DFT results

Calculations on a ZrS2/PtTeS van der Waals heterostructure with HSE06 with r²SCAN's spin-orbit shift yield a calculated Eg(PtTeS) of 1.23 eV and a calculated Eg(ZrS2) of 1.98 eV. With r2SCAN, we obtain for amorphous SiO2/HfO2 with a mixed-oxide dipole layer (75% Pa, 25% Sc) (remark: a learned potential made the glass) a Vt shift of -0.150 V, a change in thickness on adding the layer of 3.03 Å and a formation energy E_f per cation (crystalline oxide reference) of 0.198 eV.